Calculated properties

## Heusler Rh2CuSn [Fm-3m], (110) surface
r2SCAN results
WF: 4.7 eV